DFT results

According to DFT (PBEsol), ordered Sn0.125Si0.875 (space group I-42m, #121) (constrained to the GeSi7 lattice) has a nearest-neighbor distance averaged over all atoms of 2.334 Å and a mean Sn-site bond distance (CN = 4) of 2.514 Å.

At the DFT (PBEsol) level, cadmium gallate (space group R3m, #160) (+3% [1-100]/[0001] shear strain) shows a nearest-neighbor distance averaged over all atoms of 1.960 Å, a shortest Ga–X distance (X in the first shell) of 1.845 Å and a longest Ga–neighbour distance in the first coordination sphere of 2.072 Å.